Computed values

Formula, Space group, System, Theory, Remark, Surface energy γ [J m-2]
MgCdZnTe3, Imm2, "(100) surface, 8.9 Å film", GGA-PBEsol, -, 0.3
K2PtH4, P42/mnm, "(100) surface, 13.9 Å film", HSE, -, 0.2
Y₂NiIn, P4/mmm, "(110) face, 9.6 Å thick film", GGA-PBEsol, -, 1.0
Ba2Cd, I4/mmm, "(110) surface, 11.9 Å film", HISS, doubtful: it includes the strain energy of another functional's geometry, 0.4
Au₃AgCu₂, P4/mmm, "(101) face, 10.9 Å thick film", r2SCAN+SOC, doubtful: it includes the strain energy of another functional's geometry, 1.2
IrBiP, P2₁/c, "(001) face, 8.8 Å thick film", HSE, doubtful: it includes the strain energy of another functional's geometry, 1.2
ilmenite-type CaSnO₃, -, "(101̄1) face, 13.6 Å thick film", LDA, doubtful: it includes the strain energy of another functional's geometry, 1.6
Te, Pm3̄m, "(001) face, 9.7 Å thick film", LDA, -, 0.3
Ag₃AuS₂, Ibam, "(010) face, 19.0 Å thick film", r2SCAN+D3(BJ)-ATM, -, 0.4
wurtzite AlAs, -, "(112̄0) face, 10.0 Å thick film", GGA-PBEsol, -, 0.7
NiBiSe, P2₁3, "(001) face, 6.1 Å thick film", LDA, doubtful: it includes the strain energy of another functional's geometry, 0.7
Ru₆Pt, R3̄m, "(0001) face, 15.4 Å thick film", HSE12s, doubtful: it includes the strain energy of another functional's geometry, 2.7